Simulation summary

crystal	space group	case	functional	remark	calculated band gap [eV]	experiment
Ti6AuAs2	P-62m	(10-10) surface, 18.2 Å film	HISS	-	0.00	-
Sr3Zn2Sn4 (010) surface	C2/m	9.3 Å thick layer	HISS	-	0.00	-
Ti2Co2Pd	P4/mbm	-	HSE06 hybrid DFT	-	0.00	-
Y6TaNbO14	C2	-	RS-DDH	-	5.11	-
Ta6VFe	I4/mmm	(100) surface, 4.5 Å film	DFT (PBEsol)	-	0.00	-
LaYAgZn	P4mm	-	HISS+SOC	-	0.00	-
Ca2PdPtIn	C2	-	r2SCAN+SOC	-	0.00	-
ScNbCo2Sb2	Pmn21	(010) surface, 8.4 Å film	HSE06 hybrid DFT	-	0.54	-
CsRbOsO4	I-4	-	HSE06 hybrid DFT	-	2.53	-
YWB4 (010) surface	Pbam	5.8 Å thick layer	N12-SX	-	0.00	-
Mg3S2Se (010) surface	Immm	13.2 Å thick layer	DFT-LDA	-	1.97	-
C54 TiGe2	Fddd	-	vdW-DF2	-	0.00	band gap 0 eV (metallic, no gap)
CdHgMg3Se5	Cm	-	HSE06 hybrid DFT	-	1.49	-
Zr4AuAg	P4/mmm	-	MS-B86bl	-	0.00	-
Cs3AgO	P63/mmc	-	DFT (PBEsol)	-	1.48	-
CaLa2Cu3 (110) surface	P4/mmm	10.0 Å thick layer	r2SCAN meta-GGA	-	0.00	-
Au2Ag3In2	C2/m	-	HSE06 hybrid DFT	-	0.00	-
LaCuO3 (010) surface	Pbcm	19.0 Å thick layer	r2SCAN+D3(BJ)	-	0.81	-
TiPo	P63/mmc	(10-10) surface, 9.7 Å film	DFT (PBEsol)	-	0.00	-
NiGe	P4/nmm	(001) surface, 9.6 Å film	HSEsol+SOC	-	0.00	-
Au2Pd3Sn2	C2/m	-	r2SCAN+SOC	-	0.00	-
Na2AuCoO4 (010) surface	Amm2	9.0 Å thick layer	HISS	not the ground state	3.30	-
Y2Pd2Al (101) surface	P4/mbm	11.7 Å thick layer	r2SCAN meta-GGA	-	0.00	-
CsRbNa2Zn2S4	C2	-	HSE06 hybrid DFT	-	3.44	-
Au2Cu2Sn3Bi	P3m1	(11-20) surface, 4.3 Å film	DFT-LDA	-	0.00	-
Al2TeSSe	Cc	-	DFT (PBEsol)	-	2.24	-
Ba2Fe2OSe2F2	I4/mmm	-	HSE06 hybrid DFT	doubtful	1.64	-
Ga3NPAs	Imm2	(100) surface, 7.4 Å film	HSE06 hybrid DFT	-	0.78	-
Sc3RhGaAl2Sn2 (010) surface	Amm2	12.0 Å thick layer	HSE06 hybrid DFT	-	0.00	-
Sc2SbTe	P4/mmm	-	sX-LDA	-	0.00	-
Ni3CuAl2 (101) surface	P4/mmm	8.2 Å thick layer	HISS	-	0.00	-
Al11InP2Sb10	Amm2	-	N12-SX	-	1.50	-